{"formula": "α-cristobalite SiO2(101) with 4.9 single silanols per nm²", "case": "reaction O-B(OiPr)2* + H2O → O-B(OH)(OiPr)* + iPrOH (co-reactant's ligand exchange; following O-H* + B(OiPr)3 → O-B(OiPr)2* + iPrOH; the grafted B is bonded to one O of the surface), 1.63 nm² cell", "xc": "transition-state theory on HSE06-D3(BJ)//r2SCAN+rVV10 with a ωB97M-V cluster correction", "remark": "r2SCAN+rVV10 missed its lab check on barriers; the products lie above the transition state", "decadic logarithm of the rate of passage over the barrier (s⁻¹ per empty site) starting from gas at 1 Torr and 100 °C": -2.5, "decadic logarithm of the rate of passage over the barrier (s⁻¹ per empty site) starting from gas at 1 Torr and 200 °C": -1.9, "decadic logarithm of the rate of passage over the barrier (s⁻¹ per empty site) starting from gas at 1 Torr and 300 °C": -1.5, "decadic logarithm of the rate of passage over the barrier (s⁻¹ per empty site) starting from gas at 1 Torr and 400 °C": -1.3, "log10 of the first-order rate constant in s⁻¹ for barrier crossing from the adsorbed state at 100 °C": 1.6, "log10 of the first-order rate constant in s⁻¹ for barrier crossing from the adsorbed state at 200 °C": 3.7}
{"formula": "Ge(111) with every top Ge atom bearing a single F", "case": "etch step (*Ge)3GeF + MeOH(g) → (*Ge)3Ge(OCH3) + HF(g) (MeOH replacing F), 1.25 nm² cell", "xc": "transition-state theory on r2SCAN+rVV10", "remark": "this method missed its lab check on barriers; the products lie above the transition state", "log10 of the rate in s⁻¹ at which a free site reacts over the barrier with the gas at 1 Torr, 25 °C": 3.7, "log10 of the rate in s⁻¹ at which a free site reacts over the barrier with the gas at 1 Torr, 250 °C": 2.4, "log10 of the rate in s⁻¹ at which a free site reacts over the barrier with the gas at 1 Torr, 600 °C": 1.9, "log10 of the first-order rate constant in s⁻¹ for reaction of the adsorbed reactant at 25 °C": 5.2, "log10 of the first-order rate constant in s⁻¹ for reaction of the adsorbed reactant at 250 °C": 8.3, "log10 of the first-order rate constant in s⁻¹ for reaction of the adsorbed reactant at 600 °C": 10.0}
{"formula": "Si(100)-2×1 with each dimer capped by one NH2 and one H and all NH2 aligned along one side of the row", "case": "etch step (*Si)2(*SiH)Si(NH2) + HBr(g) → (*Si)2SiBr(NH2) + *SiH2 (HBr breaking the Si-Si dimer bond), 1.18 nm² cell", "xc": "transition-state theory on rev-vdW-DF2//r2SCAN+rVV10", "remark": "r2SCAN+rVV10 missed its lab check on barriers; a higher saddle may lie on the way", "log base 10 of the number of barrier crossings per second per open site from the gas at 250 °C and 1 Torr": 0.2, "log base 10 of the number of barrier crossings per second per open site from the gas at 600 °C and 1 Torr": 1.4}